Simulation summary

GeSi2O6 (C2) by rigid-ion Morse (force field) → volume 14 Å³/atom
indium aluminum oxide In3AlO6 (Cm, No. 8) by PBEsol → mean interatomic distance between indium and its 4 nearest neighbouring atoms 2.131 angstrom
β-tin, (110) facet, 6.3 Å film by WC (remark: doubtful) → density of states N(E) averaged over approximately EF ± 0.2 eV 0.968 states/eV per atom
LuIn3 (Pm-3m), (111) surface, 7.7 Å film by LDA → γ_surf 0.9 J/m2
intermetallic TiTaAl2 (C2/m, No. 12), point defect Pb_Al (next to 4 Al, 5 Ta and 3 Ti), 1 in 18 by LDA → lattice parameter along the a axis 11.77 angstrom, lattice parameter b 3.966 angstrom, unit cell dimension c 9.019 angstrom, average distance from the dopant site to its 12 nearest neighbors 2.885 angstrom, relative change in mean atomic volume 1.384 %
tungsten molybdenum nitride WMoN2 (P3m1, No. 156) by AM05 → density of states N(E) averaged over approximately EF ± 0.2 eV 0.643 states/eV per atom, average vF 3.747 10⁵ m/s
matlockite-type BaFI (P4/nmm), (100) surface, 11.5 Å film by PBE → γ_surf 0.4 J/m2
gallium aluminum arsenide Ga5AlAs6 (P3m1, No. 156) by PBEsol → calculated largest Eg near the Fermi energy 0.520 eV, calculated gap between the highest occupied and lowest unoccupied levels 0.520 eV
oP10-iron tetraboride, (010) facet, 5.3 Å film by WC → vacuum work function 5.9 eV
lithium strontium indium phosphide LiSrIn3P4 (P-43m, No. 215) by PBEsol → formation enthalpy -0.4 eV per atom
KCaCO3F, (11-20) film, about 8 Å thick, with S for the outermost O by PBE+D4 → calculated minimum direct energy gap 3.406 eV
scandium aluminum nitride ScAlN2 (C2/m, No. 12) by HSEsol → calculated largest Eg near the Fermi energy 1.816 eV, calculated gap between the highest occupied and lowest unoccupied levels 1.816 eV
MnFe6Co (P4/mmm) by AM05 → density of states N(E) averaged over approximately EF ± 0.4 eV 1.024 states/eV per atom, spin polarization P close to the Fermi level 24.29 %, highest spin moment of any atom 2.300 μB
intermetallic Ti3CoAl4 (P3m1, No. 156) by PBEsol → density of states N(E) averaged over approximately EF ± 0.4 eV 0.857 states/eV per atom
Al2O3 (alumina) (R3m, No. 160), (11-20) facet, 9.1 Å film by LDA → calculated band gap 3.3 eV; vs experiment: bulk Al2O3 (phase not stated): band gap = 8.7 eV (approximate value)
WSeTe (P63mc), sheet, 3 layers by r²SCAN (remark: doubtful) → valence band maximum below the vacuum level 5.5 eV